First-principles data

crystal & symmetry & system & theory & result \\
\hline
hafnium zirconium aluminum carbide (HfZr$_{3}$Al$_{2}$C$_{2}$) & No. 156 & neutral interstitial C (C$_\text{i}$), pure-element reservoirs, 32-atom supercell & r²SCAN-L & defect formation energy 0.85 eV \\
CaIrPtSi2 & P4/nmm & - & PET-OMAD-S (machine-learned potential) & formation energy per atom -0.99 eV atom⁻¹ \\
Al$_{3}$In$_{3}$P$_{2}$As$_{4}$ & No. 156 & neutral In-on-Al antisite defect (InAl) (next to 4 P), pure-element reservoirs, 48-atom supercell & r²SCAN & defect formation energy 0.49 eV \\
calcium magnesium cadmium telluride (CaMg$_{2}$CdTe$_{4}$) & No. 139 & - & GGA-PBEsol & bulk modulus 48 GPa \\